Simulation summary

formula	symmetry	system	theory	remark	E_surf [J/m²]	experiment
(010)-oriented NiCu5 surface	C2/m	slab thickness = 15.1 Å	LDA	doubtful: it includes the strain energy of another functional's geometry	2.15	-
Pb2SeTe	Pmc21	(110) surface, 12.7 Å film	MACE-MPA-0 (machine-learned potential)	-	0.11	-
MoN (molybdenum mononitride)	P63/mmc	(10-10) surface, slab thickness = 7.4 Å	r2SCAN	doubtful: it includes the strain energy of another functional's geometry	2.29	-
(010)-oriented Li2LuBiS4 surface	C2/m	slab thickness = 3.8 Å	PET-MAD-S 1.6 (machine-learned potential)	-	0.50	-
MgZrO3 (magnesium zirconium trioxide)	R3c	(11-20) surface, slab thickness = 8.0 Å	PBEsol	doubtful: it includes the strain energy of another functional's geometry	1.68	-
(110)-oriented FeNi2 surface	I4/mmm	slab thickness = 8.9 Å	PBE	-	2.25	-
Au	Im-3m	(001) surface, 8.3 Å film	r2SCAN	doubtful: it includes the strain energy of another functional's geometry	1.23	Au (Fm-3m): mean surface energy = 1.37 J/m² (measurement temperature uncertain)
(11-20)-oriented CdBeSeTe surface	P3m1	slab thickness = 8.3 Å	PET-OMAD-S (machine-learned potential)	-	0.31	-
GdScO3 (gadolinium scandium oxide)	Pnma	(100) surface, slab thickness = 11.5 Å	MACE-MPA-0 (machine-learned potential)	-	1.20	-
NbH (niobium monohydride)	I4/mmm	(001) surface, slab thickness = 11.8 Å	PBE	doubtful: it includes the strain energy of another functional's geometry	2.44	-
Ru2PtNi	Cm	(010) surface, 5.3 Å film	LDA	doubtful: it includes the strain energy of another functional's geometry	3.00	-
Hf4ZnSn	C2/m	(010) surface, 7.3 Å film	PBEsol	-	1.98	-
(010)-oriented FeNiB2 surface	P21/m	slab thickness = 6.0 Å	PBEsol	doubtful	3.30	-
TaNb2P3	P-6m2	(11-20) surface, 8.3 Å film	SevenNet-0 (machine-learned potential)	-	1.86	-
NbTaSi2	Amm2	(010) surface, 4.9 Å film	RPBE	doubtful: it includes the strain energy of another functional's geometry	1.95	-
(001)-oriented Hf2TiN3 surface	Immm	slab thickness = 18.7 Å	PBEsol	-	3.15	-
(11-20)-oriented HfZr2S6 surface	P-3m1	slab thickness = 9.3 Å	PBE	doubtful: it includes the strain energy of another functional's geometry	-0.06	-
Ti2CrN3	Immm	(010) surface, 8.3 Å film	PBEsol	-	1.32	-
stishovite (silicon(IV) oxide)	-	(110) surface, slab thickness = 11.9 Å	r2SCAN	-	1.37	SiO2 (amorphous): mean surface energy = 0.259 J/m² (296 K, heat of solution)
(0001)-oriented beta-tritin tetranitride surface	-	slab thickness = 6.9 Å	rev-vdW-DF2	doubtful: it includes the strain energy of another functional's geometry	1.63	-
CoPt2Al2	Imm2	(010) surface, 5.6 Å film	EAM (force field)	-	1.76	-
(11-20)-oriented ordered Zr0.5Ti0.5N surface	R-3m	slab thickness = 6.2 Å	PET-MAD-S 1.6 (machine-learned potential)	-	2.90	-
Ga2BAs3	P3m1	(11-20) surface, 3.9 Å film	PET-OMat-S+D3(BJ) (machine-learned potential)	-	0.60	-
(110)-oriented zinc-blende cadmium(II) telluride surface	F-43m	slab thickness = 9.4 Å	revPBE	doubtful: it includes the strain energy of another functional's geometry	0.20	-
KLuF4 (potassium lutetium tetrafluoride)	R-3m	(11-20) surface, slab thickness = 7.8 Å	PBE	-	0.31	-
(001)-oriented CrGeTe2 surface	Pnnm	slab thickness = 8.2 Å	vdW-DF-cx	doubtful: it includes the strain energy of another functional's geometry	0.63	-
(010)-oriented CaSc2ZrO6 surface	P21/c	slab thickness = 7.7 Å	PET-OMat-S (machine-learned potential)	-	0.74	-
In2PAs	P3m1	(11-20) surface, 8.4 Å film	PBEsol	-	0.53	-
(10-11)-oriented Ga3Ge2 surface	R-3m	slab thickness = 7.9 Å	rev-vdW-DF2	doubtful: it includes the strain energy of another functional's geometry	0.54	-
(10-10)-oriented NbMo2 surface	P-3m1	slab thickness = 10.5 Å	PBEsol	doubtful: the cells may differ in a second way, such as a distortion that only some of them made, so their differences needn't come from the stated change	2.64	-
Hf2TiC3	Immm	(010) surface, 9.0 Å film	WC	doubtful: it includes the strain energy of another functional's geometry	1.96	-
CdZn4SSe4	Imm2	(100) surface, 6.0 Å film	PET-MAD-S 1.6+D3(BJ) (machine-learned potential)	-	0.61	-